bare W(110) slab, surface W atom (bonded to 10 W, and to Mo and Cl of the adsorbate; level with the adsorbate-free surface's top heavy atom; one of 2 alike) beside the adsorbed product of the step MoCl5 → MoCl4* + Cl*, θ = 0.88 nm⁻² by RPBE ΔSCF on r2SCAN+rVV10 geometries (remark: its lab check passed, but had no case like this; the product may have lower forms) → EB(W 4f7/2) (EF = 0, calibrated to one experimental line) 31.19 eV, ΔBE(W 4f7/2) vs. the substrate peak -0.20 eV